Simulation summary

| compound | space group | system | method | result |
|---|---|---|---|---|
| monoclinic Ta2S3 (10-1) surface | #11 | terminated by S over S and S | r²SCAN | surface energy γ 0.24 J m⁻² |
| orthorhombic ZnBeS2 (100) surface | #33 | terminated by ZnBeS2 over ZnBeS2, from the bulk band edges | r²SCAN | electron affinity (EA) 2.45 eV |
| trigonal BaSr2MgSi2O8 | #164 | Si-site Al | r²SCAN with HSE06 band edges | unpaired-electron count n_unp at a net charge of 0 1; unpaired-electron count n_unp at a net charge of -1 0.00 |
| Ba3Nb16O23 | Cmmm | (110) surface, ending in O over NbO | r²SCAN | work function 4.10 eV |
| tetragonal Zn4BeS5 | #119 | vacant Be site, under the most favorable growth conditions for the defect | r²SCAN with HSE06 band edges | formation energy in the +4 charge state with the Fermi level at the valence band maximum 2.24 eV; formation energy in the +2 charge state with the Fermi level at the valence band maximum 1.49 eV; formation energy in the 0 charge state with the Fermi level at the valence band maximum 2.62 eV; formation energy in the -1 charge state with the Fermi level at the valence band maximum 2.88 eV; formation energy in the -2 charge state with the Fermi level at the valence band maximum 4.08 eV |
| GdAl | Pbcm | (110) surface, ending in Gd over Gd and Gd | r²SCAN | direction-averaged surface stress (tensile positive) 1.1 N/m |
| tetragonal AgIn2AsSe2 (101) surface | #119 | terminated by As over In and, on the other side, terminated by Ag over Se | r²SCAN+rVV10 | mean specific surface energy 0.62 J m⁻²; average of the principal surface stresses (mean of both faces, tension positive) 0.4 N/m |
| Lu2Si2O7 | C2/m | Al on Si's site, in the growth that favours it most | r²SCAN with HSE06 band edges | formation energy in the +2 charge state with the Fermi level at the valence band maximum 1.95 eV; formation energy in the 0 charge state with the Fermi level at the valence band maximum 2.19 eV; formation energy in the -1 charge state with the Fermi level at the valence band maximum 3.54 eV |